DFT results

1. CH$_3$O on O-precovered Mo(110) (10.7 O/nm²), slab area 1.12 × 10⁻¹⁴ cm² per cell: r²SCAN+rVV10//rev-vdW-DF2 (remark: the same calculation in rev-vdW-DF2 missed its lab check on clean surfaces; the layer rearranges into a lower form than its reference; the layer has a lower arrangement that the search missed) formation energy referenced to gas-phase CH$_4$, H$_2$O and H$_2$ -0.74 eV, ΔE$_{ads}$ relative to the clean surface (positive = weaker adsorption) -0.18 eV